compound & functional & remark & result \\
\hline
rhombohedral MgB9N(0001) with a L12 NbRh3(111) overlayer & r2SCAN+rVV10 with HSE06 band edges & this method failed a lab check: a barrier's change between two metals on one substrate & electron barrier height 1.26 eV; hole barrier height 1.09 eV \\
TiSi2(010) [Cmcm]/cubic Ge(100) junction & r2SCAN+rVV10 & - & shortest interfacial contact distance 2.54 angstrom; interfacial dipole shift -0.73 eV \\
Ca2N/4H-SiC(0001) interface & r2SCAN with HSE06 band edges & this method failed its lab check & electron barrier height 1.24 eV; hole barrier height 1.89 eV \\
tetragonal BaSe3(001)/pyrochlore-type La2Zr2O7(110) junction & r2SCAN+rVV10 & - & interface separation energy 0.35 J/m2; shortest interfacial contact distance 2.45 angstrom; interfacial dipole shift 0.99 eV \\
hexagonal AuSn(10-11)/cubic InP(110) junction & r2SCAN+rVV10 & this method failed a lab check: work of separation & interface separation energy 0.93 J/m2 \\
MoSSe monolayer (Se side down) supported on WSi2(110) & r2SCAN+rVV10 with HSE06 band edges & this method failed a lab check: a barrier's change between two contacts, against spectra & electron barrier height 0.699 eV; hole barrier height 1.249 eV \\
Cmcm ZrSi(010) on C2/c SrGeO3(11-1) & r2SCAN+rVV10 & this method failed a lab check: work of separation & interface separation energy 0.84 J/m2 \\
PdBi2/InGaAs2(001) interface & DFT-r2SCAN & - & γ_int 0.65 J/m2 \\
Ti2Pd on Ge(110) & r2SCAN with HSE06 band edges & this method failed its lab check & electron barrier height 0.50 eV; hole barrier height 0.15 eV \\
P4/nmm BiOF(001) on Fm-3m SrS(100) & r2SCAN+rVV10 & - & interface separation energy 0.59 J/m2; shortest interfacial contact distance 2.49 angstrom; interfacial dipole shift 0.09 eV \\
ZrRu on InP(110) & r2SCAN with HSE06 band edges & this method failed its lab check & electron barrier height 0.33 eV; hole barrier height 1.01 eV \\
monolayer arsenene on Ni(110) & r2SCAN+rVV10 & the sheet didn't stay whole & work of adhesion W_adh for rigid separation 4.918 J/m2; interlayer distance 1.296 angstrom; contact work function 4.377 eV; change in vacuum level upon adsorption of the 2D material 0.527 eV \\
Au5Sn/c-BN(110) interface & DFT-r2SCAN & - & γ_int 3.22 J/m2 \\
hexagonal SrIn2P2(0001)/trigonal Rb2PtC2(11-20) junction & r2SCAN+rVV10 & - & interface separation energy 1.05 J/m2; shortest interfacial contact distance 2.44 angstrom; interfacial dipole shift 2.38 eV \\
RhTe/SiGe(100) interface & r2SCAN with HSE06 band edges & this method failed its lab check & electron barrier height 0.77 eV; hole barrier height 0.27 eV \\
tetragonal Cu2WS4(001)/TiO2(112) [I4_1/amd] junction & r2SCAN+rVV10 & - & interface separation energy 0.29 J/m2; shortest interfacial contact distance 2.98 angstrom; interfacial dipole shift -0.53 eV \\
Si0.875Ge0.0625Sn0.0625/Si0.59375Ge0.40625 on Ge(001) & HSE06+SOC & - & ΔE_c (Si0.59375Ge0.40625 relative to Si0.875Ge0.0625Sn0.0625) 0.150 eV; ΔE_v (Si0.875Ge0.0625Sn0.0625 relative to Si0.59375Ge0.40625) -0.128 eV; theoretical band gap E_g of Si0.875Ge0.0625Sn0.0625 0.592 eV; theoretical band gap E_g of Si0.59375Ge0.40625 0.614 eV \\
I-42d ZnSnAs2(110) on P-4m2 AlGaAs2(112) [zincblende (110)], fit 3 & DFT-HSE06 & not checked against measurements & ΔE_v (ZnSnAs2 relative to AlGaAs2) 0.37 eV; ΔE_c (ZnSnAs2 relative to AlGaAs2) -0.73 eV \\
Ti-terminated PbTiO3(100)/Pd(001) interface & r2SCAN+rVV10 with HSE06 band edges & - & electron barrier height 1.41 eV \\
BiInO3/LaScO3 interface grown on BiInO3(001) & a dielectric-dependent hybrid+SOC & - & ΔE_v (BiInO3 relative to LaScO3) 0.888 eV; theoretical band gap E_g of BiInO3 3.432 eV; theoretical band gap E_g of LaScO3 6.119 eV \\
P4/mbm Mo3B2(201) on Ia-3d Y3Al5O12(110) & r2SCAN+rVV10 with HSE06 band edges & this method failed a lab check: a barrier's change between two metals on one substrate & electron barrier height 1.78 eV; hole barrier height 4.47 eV \\
Fm-3m PtIn2(110) on Fm-3m TaN(100) & r2SCAN+rVV10 & - & interface separation energy 1.60 J/m2; shortest interfacial contact distance 2.56 angstrom; work function difference (PtIn2 minus TaN) 1.43 eV \\
ZrGe2/SiGe(110) interface & r2SCAN with HSE06 band edges & - & electron barrier height 0.70 eV; hole barrier height 0.33 eV \\
P-4m2 AlInP2(100) [zincblende (110)] on I-42d ZnSnAs2(110) & r2SCAN+rVV10 & - & interface separation work (W_sep) 1.83 J/m2; shortest interfacial contact distance 2.36 angstrom; potential step due to the interface dipole 0.04 eV \\